DFT results

Crystal	Symmetry	Theory	Result
LiGdP4O12	C2/c	r²SCAN	avg. Bader charge (Li) 0.91 e; avg. Bader charge (Gd) 2.36 e; avg. Bader charge (P) 3.89 e; avg. Bader charge (O) -1.57 e
ZnCr2(SeO3)4	Pc, No. 7	HSE	calculated direct band gap 4.03 eV
GdNi2Ga3	P6/mmm, No. 191	r²SCAN	unscreened Drude plasma energy 4.65 eV; lowest of the three principal unscreened plasma energies 4.21 eV; lowest bulk plasmon energy 15.10 eV; −ε1/ε2 at 633 nm 0.07; solar-weighted absorptance of an optically thick sample 45 %; luminous transmittance of a 10 nm thick film 33 %
Sr2FeGaO5	Cmc21	r2SCAN+U	density-of-states mass of conduction electrons 5.7 m_0; electron effective density of states (Nc) at room temperature 3.4e+20 cm^-3; energy separation to the next conduction band of the same spin 0.00 eV; hole effective mass mh* 4.8 m_0; density of states effective mass of holes 6.5 m_0; effective DOS Nv (T = 300 K) 4.2e+20 cm^-3
KPaO2S	P4mm, No. 99	r²SCAN	formation energy per atom -2.87 eV atom⁻¹
K2NiP2O6	R-3m, No. 166	r2SCAN+U	energy separation to the next valence band of the same spin 0.29 eV
LaHfSbO6	P-31c, No. 163	r²SCAN	nearest-neighbour bond length d(Sb–O) 1.99 Å; nearest-neighbour bond length d(Hf–O) 2.09 Å; nearest-neighbour bond length d(La–O) 2.47 Å
IrPt2Au	R-3m, No. 166	r²SCAN	reflectance at 450 nm 68 %; reflectance at 550 nm 72 %; reflectance at 633 nm 74 %; reflectance at 650 nm 74 %